First-principles data

Calculations on the ligand transfer F* + AlCl2(CH3) → Cl* + AlFCl(CH3), which hands Cl to a top Sc atom (originally bonded to 5 F) on ScF3(100) (5-fold-coordinated site) (1.62 nm² slab cell) with RPBE//r2SCAN+rVV10 (remark: not checked against measurements) yield an energy of the most strongly bound state found relative to the separated reactants of -1.64 eV and a reaction energy from the deepest bound state found to the separated products of 1.73 eV. Calculations on the ligand transfer F* + HCl → Cl* + HF, which hands Cl to a top Ga atom (originally bonded to 5 F) on GaF3(01-12) at its fivefold site (2.01 nm² cell) with rev-vdW-DF2//r2SCAN+rVV10 (remark: not checked against measurements) yield an energy of the most strongly bound state found relative to the separated reactants of -1.44 eV. Calculations on the ligand transfer F* + Zn(C2H5)2 → C2H5* + ZnF(C2H5), which hands C2H5 to a top Al atom (originally bonded to 2 O and 2 F) on fluorinated α-Al2O3(0001) with 10.2 F/nm² (1.37 nm² slab cell) with r2SCAN+rVV10 (remark: not checked against measurements; the starting site has a lower form) yield an energy of the most strongly bound state found relative to the separated reactants of -1.55 eV and a reaction energy from the deepest bound state found to the separated products of 1.99 eV. With HSE06-D3(BJ)//r2SCAN+rVV10, we obtain for the ligand transfer F* + AlCl(CH3)2 → Cl* + AlF(CH3)2, which hands Cl to a top Zr atom (originally bonded to 6 F) on (100) surface of β-ZrF4 (1.54 nm² slab cell) (remark: not checked against measurements) an energy of the most strongly bound state found relative to the separated reactants of -1.84 eV and a reaction energy from the deepest bound state found to the separated products of 1.87 eV.